Simulation summary

Task: estimate the r2SCANh result for La3CuGeS7 (space group P63).
Answer: formation enthalpy -1.9 eV/atom

Task: estimate the HSEsol result for sodium zinc antimonide (NaZnSb) (space group P6₃/mmc).
Answer: formation enthalpy -0.4 eV/atom

Task: estimate the r2SCAN+rVV10 result for Hg₆B₈O₁₅ (space group C2/c).
Answer: formation enthalpy -1.9 eV/atom

Task: estimate the DFT (PBEsol) result for Na₈Fe₃S₈ (space group C2).
Answer: formation enthalpy -0.9 eV/atom

Task: estimate the DFT (r2SCAN) result for RbKSiF₆ (space group F4̄3m).
Answer: formation enthalpy -3.4 eV/atom

Q: What does r2SCAN+U+rVV10 give for rubidium tetrachloroferrate(III) (RbFeCl₄) (space group R3)?
A: The formation enthalpy is -1.5 eV/atom.

Q: What does DFT (r2SCAN) give for Zn₂SnGeN₄ (space group I4̄2m)?
A: The formation enthalpy is -0.2 eV/atom.

Task: estimate the DFT (PBE) result for CoVAsO₆ (space group P4₂nm).
Answer: formation enthalpy -1.5 eV/atom